We ran r2SCAN meta-GGA on arsenic on the sulfur site (AsS) (site 4 of 4) in In₃GaS₄Te₂ (Cm, No. 8) (sublattice concentration 1/12) and found that its substitution energy E_sub is 1.63 eV.